Calculated properties

I4/mcm CuAl2(110) on P63/mmc WSe2(0001); r2SCAN+rVV10; smallest cross-interface atomic separation 2.87 angstrom; interfacial dipole 0.15 eV
S in place of N at the interface of HfN(111) on GaN(0001), 2.85×10¹⁴ per cm²; r²SCAN (remark: a lone dopant may differ; an idealized interface; this method failed its lab check on Si and Ge); energy for N-site substitution in the GaN interior with respect to the main interfacial site 0.90 eV; ΔE (replacing N in GaN atomic layer 6, with respect to the main interface site) 0.71 eV; impurity energy on the N sublattice in the fourth atomic plane of GaN, referenced to the principal interfacial site 0.49 eV; solute energy relative to the main interface site (substituted for N, second atomic layer on the GaN side) 0.04 eV; relative energy when substituting for N in the first HfN atomic layer (main interface site = 0) 0.00 eV; energy for N-site substitution in the HfN interior with respect to the main interfacial site 1.10 eV
N segregated at the SiO2/Si(110) interface on the Si site, abrupt interface model, 1.59×10¹⁴ per cm²; r²SCAN (remark: another sort of site lies lower; energies inside the oxide are probably several eV too high; an idealized interface; this method failed its lab check); energy for O-site substitution in the SiO2 interior with respect to the main interfacial site 1.51 eV
P63/mmc BN(0001) on P63/mmc Co(0001); r2SCAN+rVV10 (remark: an idealized interface; this method failed its lab check); inverse interfacial capacitance density including ionic relaxation -6.0 m²/F; extra SiO₂-equivalent thickness with electronic and lattice screening -2.1 angstrom
a-Si0.9Sc0.1O1.95/4H-SiC interface; dielectric-dependent PBE0 (remark: a learned potential made the glass); calculated energy gap of the insulator 9.127 eV
Hf3Si2 on Si(001); r2SCAN with HSE06 band edges (remark: this method failed its lab check); ΦBn 0.23 eV; ΦBp 0.89 eV
BaB2O4(11-20) grown on LaSeF(0001); r2SCAN+rVV10; work of separation W_sep 1.31 J m-2; smallest cross-interface atomic separation 2.49 angstrom; interfacial dipole -0.56 eV
Pd(001) deposited on YVO4(100); r2SCAN+rVV10 with HSE06 band edges; ΦBn 0.78 eV
monolayer MoSSe (S side down) on a PdTe2 electrode; r2SCAN+rVV10; unrelaxed work of separation W_sep 0.293 J m-2; vertical separation dz at the interface 3.379 angstrom; WF of the contact 4.800 eV; change in E_vac after adding the 2D layer -0.599 eV
largely disordered La on an a-Al2O3 substrate, interfacial oxygen 7 nm⁻²; r²SCAN (remark: a learned potential made the glass); work function of the separated electrode 2.698 eV
LuNbO4(010) with a Nb2O5(111) overlayer; r2SCAN+rVV10 with HSE06 band edges; band offset VBM(Nb2O5) − VBM(LuNbO4) 0.78 eV; band offset CBM(Nb2O5) − CBM(LuNbO4) -0.32 eV
junction between Cd0.125Mg0.875S0.5Se0.5 and Zn0.5625Cd0.4375S0.5625Te0.4375, strained to Zn0.3125Mg0.6875Se (001); HSE06+SOC; band offset CBM(Zn0.5625Cd0.4375S0.5625Te0.4375) − CBM(Cd0.125Mg0.875S0.5Se0.5) -0.510 eV; band offset VBM(Cd0.125Mg0.875S0.5Se0.5) − VBM(Zn0.5625Cd0.4375S0.5625Te0.4375) -1.295 eV; calculated bandgap of Cd0.125Mg0.875S0.5Se0.5 3.452 eV; calculated bandgap of Zn0.5625Cd0.4375S0.5625Te0.4375 1.647 eV
a-Ta0.9Ti0.1O2.45/GaN interface; dielectric-dependent PBE0 (remark: a learned potential made the glass); calculated energy gap of the insulator 5.479 eV
junction between CdSe and GaSb, strained to GaSb (110); HSE06+SOC; band offset VBM(CdSe) − VBM(GaSb) -1.474 eV; calculated bandgap of CdSe 1.389 eV; calculated bandgap of GaSb 0.593 eV
Au(100) contact to tetragonal GeO2(100); r2SCAN+rVV10 with HSE06 band edges (remark: this method failed a lab check: a barrier's change between two metals on one substrate); ΦBn -0.22 eV; ΦBp 3.97 eV
ScPt3/InP(100); r²SCAN; γ_int 0.51 J m-2